Computed values

Formula  System  Functional  Remark  E_upright/heaped − E_flat [eV]
rhodium cluster (n = 4) on a bare monoclinic-phase WO3(001) substrate  unreacted with the surface  GGA-PBEsol  the same calculation in r2SCAN+rVV10 missed its lab check  0.20